Calculated properties

Mn3Ni0.5Cu0.5N (Pm-3m), random alloy by r²SCAN → ΔH_mix -7.6 meV per atom, Ω (regular solution model) -0.152 eV per shared site, total spin moment per atom 0.00 μB/atom, volumetric mass density 6.71 g/cm³, deviation from Vegard's law, (V − V_Vegard)/V_Vegard -0.5 %
cubic B6 Co21 Ge2 (Fm-3m), neutral vacant B site, boron-rich environment by r²SCAN → energy of formation 1.71 eV
wurtzstannite Cu2HgGeS4 (010), outermost layer 2 S, subsurface 2 Cu, from the bulk band edges by HSE → ionisation energy 5.75 eV
CuSc0.5Ga0.5O2 (R-3m), random alloy by r²SCAN → volume 11.8 Å^3/atom
orthorhombic Mg2 N3 Ta1 (100) (Cmc21), outermost layer Mg, subsurface N, from the bulk band edges by r²SCAN → ionisation energy 4.97 eV
CuAl2-type FeSn2 (101), outermost layer Sn, subsurface Fe by r²SCAN → E_surf 0.75 J/m2
monoclinic O5 Se2 (P21/c), substitutional F on the O site, Wyckoff position 4e at (0.21, 0.61, 0.88) by DD-RSH-CAM → (1+/1−) charge transition level above the VBM 3.32 eV, (1+/1−) charge transition level below the CBM 3.16 eV
triclinic Bi2 O21 S6 (P-1), substitutional F on the O site, 2i site, fractional coordinates 0.26, 0.72, 0.44, growth regime where this defect forms most readily by r2SCAN with HSE06 band edges → charge-state +1 formation energy (E_F at the VB maximum) -2.03 eV, charge-state 0 formation energy (E_F at the VB maximum) 0.61 eV, charge-state -1 formation energy (E_F at the VB maximum) 3.94 eV
monoclinic Cu1 O1 Sb1 Se2 Sr1 (P21/m), substitutional La on the Sr site by r2SCAN with HSE06 band edges → 300 K emission peak width (FWHM) for capture of a VBM hole by the -1 charge state 0.37 eV
orthorhombic Ge2 N2 O1 (Cmc21), vacant Ge site by r2SCAN with HSE06 band edges (remark: further charges may be stable) → (2+/1+) charge transition level above the VBM 1.18 eV, (2+/1+) charge transition level below the CBM 3.25 eV, (1+/0) charge transition level above the VBM 1.52 eV, (1+/0) charge transition level below the CBM 2.91 eV, (0/2−) charge transition level above the VBM 3.32 eV, (0/2−) charge transition level below the CBM 1.12 eV
orthorhombic Pt1 Y2 (100) (Pnma), outermost layer Y, subsurface Y and Pt by r²SCAN → outward displacement of the outermost Y atoms relative to the slab centre -0.36 Å
Sn5TeSe4 (I4), (110) surface, ending in half a plane of SnTe over SnSe, from the bulk band edges by HSE → electron affinity 3.87 eV